PBE0 predicts that a vacancy–Nb defect pair ($\mathrm{Vac_{Hf}}$–$\mathrm{Nb_{Hf}}$) in m-HfO$_{2}$ (remark: Nb_Hf–v_Hf(-4) may not be converged; Nb_Hf–v_Hf can rearrange into a lower defect; v_Hf(-4) may not be converged) has a pairing energy for $\mathrm{Nb_{Hf}}^{×}$ + $\mathrm{Vac_{Hf}}$′′′′ -> ($\mathrm{Nb_{Hf}}$–$\mathrm{Vac_{Hf}}$)′′′′ (positive means attraction) of 0.34 eV.
r2SCAN meta-GGA gives N on O's site next to Nb on Zr's site in monoclinic ZrO2 in P21/c a pairing energy for $\mathrm{N_{O}}^{••}$ + $\mathrm{Nb_{Zr}}^{•}$ -> ($\mathrm{N_{O}}$–$\mathrm{Nb_{Zr}}$)$^{•••}$ (positive means attraction) of -0.27 eV, a pairing energy for $\mathrm{N_{O}}$′ + $\mathrm{Nb_{Zr}}^{•}$ -> ($\mathrm{N_{O}}$–$\mathrm{Nb_{Zr}}$)$^{×}$ (positive means attraction) of 0.59 eV, a pairing energy for $\mathrm{N_{O}}$′ + $\mathrm{Nb_{Zr}}^{×}$ -> ($\mathrm{N_{O}}$–$\mathrm{Nb_{Zr}}$)′ (positive means attraction) of 0.16 eV and a pairing energy for $\mathrm{N_{O}}$′ + $\mathrm{Nb_{Zr}}$′ -> ($\mathrm{N_{O}}$–$\mathrm{Nb_{Zr}}$)′′ (positive means attraction) of -0.17 eV.